Calculated properties

Compound	Symmetry	Method	Formation enthalpy [eV atom⁻¹]
SnGeSi4	Imm2	DFT-LDA	0.09
Y6As2PSb3	C2/m	MACE-MPA-0 (machine-learned potential)	-1.35